DFT results

According to HISS, Au8Ag (I4/mmm) (-1% uniaxial strain along [110]) has a calculated energy gap of 0.00 eV. According to optB86b-vdW, NiCo (P4/nmm, tetragonal) has a calculated energy gap of 0.00 eV. According to PBEsol, PdNiRu2Si2 (P4/mmm, tetragonal) has a C33 of 343.3 GPa, a C44 of 102.4 GPa, a Poisson's ratio (Voigt–Reuss–Hill average) of 0.322, a longitudinal sound velocity v_l (polycrystalline) of 6.106 km s⁻¹, a polycrystalline transverse sound velocity of 3.126 km s⁻¹ and a Debye temperature Θ_D from the average sound velocity of 448.2 K. According to SevenNet-l3i5 (machine-learned potential), GaNaSbH (P63mc, hexagonal) has a minimum optical phonon frequency ω_min at the Γ point (imaginary modes negative) of 26.84 1/cm.